| Compound | Symmetry | Case | Method | Remark | Substitution energy [eV] |
|---|---|---|---|---|---|
| Al2GaMgZn | I4mm, #107 | Li_Mg, substitution level 1/5 | PBEsol | - | -0.17 |
| NbO6Pb2Ti | Fm-3m, #225 | Al_Pb, substitution level 1/8 | SCAN+rVV10 | doubtful: it includes the strain energy of another functional's geometry | 0.75 |
| Al2Ga4P3Sb3 | P3m1, #156 | Zn_Ga (site 4 of 4), substitution level 1/12 | LDA | doubtful: it includes the strain energy of another functional's geometry | 0.11 |
| fct CoPt | - | Ga_Pt, substitution level 1/16 | r2SCAN | - | -0.17 |
| MnPd5S | P4/mmm, #123 | vanadium-on-manganese substitution, substitution level 1/4 | r2SCAN | - | 0.66 |
| CsFO7P2Si | P2_1, #4 | Sb_P (site 2 of 2), substitution level 1/8 | HSE06 | - | 5.32 |
| ZrTiIr | C2/m | Hf substituting for Zr, 1 in 12 | MACE-MPA-0 (machine-learned potential) | - | -0.09 |
| Pt2SSe | P-4m2, #115 | Cl_S, substitution level 1/8 | PBEsol | - | 1.38 |
| YBiO3 | C2/c | As substituting for Bi, 1 in 8 | PBEsol | - | -0.17 |
| AgCu2In2Ni | P3m1, #156 | Au_Ag, substitution level 1/6 | LDA | doubtful: it includes the strain energy of another functional's geometry | -0.35 |
| HfS2Se6Sn3 | Pm, #6 | Te_S (next to 3 Sn), substitution level 1/8 | r2SCAN+D3(BJ) | - | 0.74 |
| Ge3Si9Sn4 | Pm, #6 | In_Sn (next to 2 Si and 2 Sn), substitution level 1/8 | r2SCAN | - | 0.34 |
| At2Cl2Cs2Sn | I4/mmm, #139 | Ga_Sn, substitution level 1/5 | PBEsol | - | 0.56 |
| LiNbO3-type ZnSnO3 | R3c | P substituting for Sn, 1 in 8 | MACE-MPA-0 (machine-learned potential) | - | 1.12 |
| FeSi-type RuSi | P2_13, #198 | Li_Si, substitution level 1/16 | LAK | doubtful: it includes the strain energy of another functional's geometry | 1.36 |
| Ba2InO6Ru | Fm-3m, #225 | Cd_In, substitution level 1/4 | r2SCAN | not the ground state | 2.25 |